According to PET-OMat-S (machine-learned potential), Ir substituting for Rh in Rh₂CuGe [Fm3̄m, #225] (1/16 substitution) has an energy of substitution of 0.55 eV.
According to r2SCAN, Zn₃Se₂Te(101̄0) surface [P6₃mc, #186] (10.6 Å thick) has an electron affinity χ of 3.68 eV.
According to PBEsol, Y₂SnS [I4₁/amd, #141] has an elastic stiffness coefficient c33 of 193.0 GPa, an elastic stiffness coefficient c44 of 21.55 GPa, a highest Γ-point phonon frequency of the simulation cell of 267.6 cm^-1, a Poisson's ratio from the Hill-averaged bulk and shear moduli of 0.272, a polycrystalline longitudinal elastic wave velocity vl of 4.761 km s⁻¹ and a polycrystalline transverse sound velocity of 2.665 km s⁻¹.
At the HISS level, a sheet of MnCr₂O₈ [P3̄, #147] (N = 2 layers) shows an electron affinity χ of 7.06 eV.
At the BLYP level, neutral antisite Nb on the Au sublattice in Nb₄AuZnC₂ [P6̄m2, #187] (32-atom cell, chemical potentials of the pure elements) (remark: doubtful: it includes the strain energy of another functional's geometry) shows a defect formation enthalpy ΔHf of 0.51 eV.
At the PBEsol+D3(BJ) level, neutral antisite La on the Ca sublattice in Ca₂LaSe₃ [P3̄m1, #164] (24-atom cell, chemical potentials of the pure elements) (remark: doubtful: it includes the strain energy of another functional's geometry) shows a defect formation enthalpy ΔHf of 0.01 eV.
At the HSE06 level, neutral antisite Tl on the Fr sublattice in Fr₂NaTlCl₆ [Fm3̄m, #225] (40-atom host supercell) (remark: doubtful) shows a computed widest gap in the density of states around EF of 3.105 eV.
At the r2SCAN level, neutral antisite Au on the Si sublattice in RbAu₃Si [R3, #146] (35-atom host supercell) shows a mean outward displacement of first-shell atoms from the defect site of 0.211 Å and a largest displacement magnitude among host-lattice atoms of 0.379 Å.
At the HSE06 level, Sc₄RhPd₂Au(101̄0) surface [R3̄m, #166] (4.0 Å thick) shows a computed bandgap of 0.00 eV.
At the PBEsol level, In substituting for Ca in double perovskite Ca₂CoTeO₆ (1/8 substitution) shows an energy of substitution of 4.31 eV.
At the r2SCAN level, Fe₂GeO₅(001) surface [Cmcm, #63] (14.2 Å thick) (remark: doubtful) shows a work function of 6.42 eV.
According to SevenNet-0 (machine-learned potential), Pd₈In [I4/mmm, #139] has a bulk modulus B of 158 GPa.
According to PBEsol, RbHgF2Br [P21/m] has a volume per atom of 25.8 A^3/atom.
At the TM level, W substituting for Sc in ScCuGa₂ [P4/mmm, #123] (1/8 substitution) shows a density of electronic states g(E) within roughly 0.4 eV on either side of the Fermi level of 0.443 states/eV per atom.
At the r2SCAN level, Mg₃Sc₂Co₂ [P2/m, #10] shows a volume per atom of 19.1 A^3/atom.
At the HSE03 level, BaCaSn(001) surface [Pnma, #62] (4.8 Å thick) shows an electron affinity χ of 1.67 eV.
At the BEEF-vdW level, LaCoC [P4₂/mmc, #131] shows a density of electronic states g(E) within roughly 0.4 eV on either side of the Fermi level of 0.722 states/eV per atom.
At the r2SCAN level, Ga substituting for Ge in YZnGeN₃ [Cc, #9] (1/6 substitution) shows a total spin magnetic moment of the cell of 1 μB and a max. atomic spin moment ms of 0.379 μB.
According to HISS, TaWMo₂ [Imm2, #44] has a computed bandgap of 0.00 eV.
According to PBEsol, neutral antisite Au on the Ga sublattice in AuAg₄Ga [Amm2, #38] (36-atom cell, chemical potentials of the pure elements) has a defect formation enthalpy ΔHf of -0.13 eV.
According to HSE06, Rh₃Cu₃S₈ [R3̄m, #166] has a density of electronic states g(E) within roughly 0.4 eV on either side of the Fermi level of 0.446 states/eV per atom, a Voigt–Reuss–Hill shear modulus of 25.81 GPa, a Young's modulus E in the Hill approximation of 71.57 GPa, an elastic stiffness coefficient c11 of 142.6 GPa, an elastic stiffness coefficient c12 of 95.65 GPa and an elastic stiffness coefficient c13 of 80.86 GPa.
According to r2SCAN, neutral antisite Sc on the Y sublattice in YScInN₃ [Imm2, #44] (30-atom cell, chemical potentials of the pure elements) (remark: doubtful: it includes the strain energy of another functional's geometry) has a defect formation enthalpy ΔHf of -0.43 eV.
According to r2SCAN, a neutral native In interstitial in SrLa₅In₆ [Immm, #71] (24-atom cell, chemical potentials of the pure elements) has a defect formation enthalpy ΔHf of 1.26 eV.
At the HSE06 level, the (100) surface of alpha-cristobalite GeO2 [P41212] (10.0 Å film) shows a computed direct gap Eg,dir of 5.287 eV. In the lab, bulk GeO2 (rutile, P42/mnm) shows a band gap of 4.68 eV.
At the vdW-DF-cx level, ZnCdSe₂ [Pmn2₁, #31] shows a volume per atom of 25.5 A^3/atom.
At the rev-vdW-DF2 level, AgAuO2 [P21/m] shows an E_f of -0.15 eV/atom.
At the LDA level, the (10-11) surface of Cu2SnP2 [P-3m1] (8.8 Å film) shows a work function of 4.83 eV.
At the LDA level, a sheet of WMoS₃Te [Pm, #6] (N = 2 layers) shows an ionization potential of 6.04 eV.
According to LDA, InGaSSe(100) surface [Pmn2₁, #31] (3.9 Å thick) has an ionization potential of 5.75 eV.
According to HSE06, a neutral native Ni interstitial in Sc₂NiAl₈ [P4/mmm, #123] (44-atom host supercell) has a density of electronic states g(E) within roughly 0.4 eV on either side of the Fermi level of 0.276 states/eV per atom.
At the PBEsol level, Sb substituting for Al in B2 ruthenium monoaluminide (Sb doping level: 25%) shows a density of electronic states g(E) within roughly 0.4 eV on either side of the Fermi level of 0.473 states/eV per atom.
At the HSE06 level, a neutral missing In atom (site 1 of 5) in In₂PAs [Pmm2, #25] (32-atom cell, chemical potentials of the pure elements) (remark: doubtful: it includes the strain energy of another functional's geometry) shows a defect formation enthalpy ΔHf of 3.97 eV.